According to r2SCAN+rVV10, a C atom (in C2H5; bonded to 3 H and C; one of 2 alike) of the adsorbed product of the step ZnEt* → Zn* + Et* (earlier: ZnEt2 dissociates at its bond to Et) on clean (100) surface of TiN (coverage 0.86 per nm²) (remark: the product may have lower forms) has a shortest bond length C-H of 1.09 Å, a longest bond length C-H of 1.11 Å, a bond length C-C of 1.52 Å and a height above the adsorbate-free surface's top heavy atom of 2.8 Å.
At the r2SCAN+rVV10 level, a C atom (in C8H26HfN4; bonded to 3 H and N; one of 8 alike) of reacted Hf(NMe2)4 (turned into C8H26HfN4 (with H2 from the slab, on O)) on hydroxylated monoclinic ZrO2(001) surface (7.5 bridging OH/nm²) (coverage 0.93 per nm²) (remark: other products may be lower) shows a shortest bond length C-H of 1.09 Å, a longest bond length C-H of 1.10 Å, a bond length C-N of 1.45 Å and a height above the adsorbate-free surface's top heavy atom of 4.1 Å.